First-principles data

Q: What does PBEsol give for W6Mo (No. 69) ((010) in-plane biaxial strain of +2%)?
A: The longest distance from W to its first shell of neighbours is 2.790 Å and the strain normal to the (010) plane is -1.697 %.